crystal	symmetry	theory	energy of mixing from Li2BeSn and Li2BeGe in the F-43m structure [meV/atom]
Li8Be4SnGe3	P-43m	HSE06 hybrid DFT	10.89